Calculated properties

harmonic transition-state theory on RPBE//rev-vdW-DF2 run on transfer of one chlorine atom from NiCl2* to the surface, leaving NiCl*, on Ni/Si-terminated NiSi(111) with Si preadsorbed at an areal density of 2.6 nm⁻², 1.16 nm² of surface per periodic cell finished: log10 of the backward rate constant in s⁻¹ (300 °C, per site at unit coverages) = 3.4, log10 of the reaction probability per collision from the gas (300 °C) = 0.0
LAK on r2SCAN geometries run on amorphous InGaO_x (In/Ga = 2/1), O atom (bonded to 3 In and 1 Ga; 3.16 Å from the defect) at an O vacancy (charge +2; the missing O was bonded to 2 In and 2 Ga; nearest metals In at 1.8 Å, Ga at 2.1 Å, In at 2.2 Å, Ga at 2.6 Å and Ga at 3.4 Å) (remark: such values missed their lab check; a learned potential made the glass; includes a lasting rearrangement of the glass; the sign means little, as η is near 1) finished: quadrupole coupling C_Q of ¹⁷O = 2.52 MHz
r2SCAN run on monoclinic P21/c HfO2 with 6.25% cation-site Lu doping and 1.56% of O sites vacant for charge compensation, epitaxially strained to the (001) plane of the polar phase at -2% biaxial strain, in its own lowest-energy orientation, single Hf30Lu2O63 SQS (remark: not checked against measurements) finished: shortest edge of the pseudocubic cell = 4.940 Å, middle edge of the pseudocubic cell = 5.149 Å, longest edge of the pseudocubic cell = 5.375 Å
rev-vdW-DF2 run on Al(N(CH3)2) adsorbate on RuAl(110) with mixed Al/Ru termination (remark: this method missed its lab check) finished: formation energy (against Al(s), CH4(g), NH3(g) and H2(g)) = 0.02 eV
PBEsol on HSE06 geometries run on rutile O2Ti, H interstitial defect next to Ti-site Al, charge +1, spin 1/2, about C1 symmetry, nucleus: Al with 6 O at 1.87 to 1.96 Å, part of the defect, 1.94 Å from the atom with the most spin (remark: the isotropic part lacks core polarization) finished: isotropic ²⁷Al hyperfine coupling a = -15.9 MHz, axial ²⁷Al hyperfine coupling b (A∥ = a + 2b) = 0.66 MHz
PBEsol on r2SCAN geometries run on Al3Ru2 in I4/mmm, Ru-site Mn, rich limits from the elemental reference phases or the onset of spontaneous vacancy formation, neglecting secondary compound phases (remark: not checked against measurements) finished: solution energy (Ru-rich, Mn from bulk Mn) = 1.15 eV, solution energy (Al-rich, Mn from bulk Mn) = -0.53 eV
r2SCAN run on baddeleyite (O2Zr), O-site N next to Zr-site Hf, net charge +2, oxygen site of coordination number 3, defect symmetry C1 finished: bond length N-O (at the defect) = 1.389 Å, net spin moment = 1 μB
ωB97M-V/SMD//B3LYP-D4 run on aqueous cleavage of the Si-O bond of Si(OH)-O at a bridgehead of the cage Si(OSiH2O)3SiH (a cluster model of SiO2) by water (helped by H3PO4), associative alternative to the lowest reaction path identified, at 1 M etchant with 3 more explicit waters (remark: this method missed its lab check) finished: Gibbs energy barrier at 25 °C (largest rise from the reactants or any minimum reached first) = 89.1 kJ/mol
RPBE//rev-vdW-DF2 run on SiH3SiH2SiH2 adsorbed on Si-terminated tetragonal WSi2(112) precovered with 4.0 N(CH3)2 per nm², 1.24 nm² of surface per periodic cell (remark: the same calculation in rev-vdW-DF2 missed its lab check on clean surfaces) finished: formation energy (against SiH4(g) and H2(g)) = 0.85 eV, change in adsorption energy from the clean surface (positive if weaker) = 1.08 eV
r2SCAN run on wurtzite GaN, Ga-site Ca next to Ga-site B, charge 0, Cs symmetry, local vibrational mode: the 7th highest of 9, in a phonon gap (remark: its lab check passed, but had no case like this) finished: isotope shift of the harmonic wavenumber (¹⁰B in place of ¹¹B at the defect's B) = 5.7 cm-1
optB88-vdW on rev-vdW-DF2 geometries run on bare tetragonal SrTiO3(001), SrO-ended, ordered monolayer of the thiol C8H18S (R-SH → RS* + H*, R = octyl, H* on a surface anion) (remark: this kind of calculation missed its lab check; at one density or more, protons moved, so the layer isn't quite the equation's product) finished: packing density with the lowest energy per molecule (out of 3.3 and 4.95) = 3.30 molecules/nm²
LAK on r2SCAN geometries run on amorphous In-Ga-Zn oxide (In:Ga:Zn = 2:3:1), O atom (bonded to 2 Ga and 1 Zn; 3.40 Å from the defect) at an O vacancy (charge 0; the missing O was bonded to 3 In and 1 Ga; nearest metals In at 1.7 Å, In at 2.3 Å, Ga at 2.5 Å, Ga at 2.8 Å and In at 2.8 Å) (remark: such values missed their lab check; a learned potential made the glass) finished: quadrupole coupling C_Q of ¹⁷O = 5.05 MHz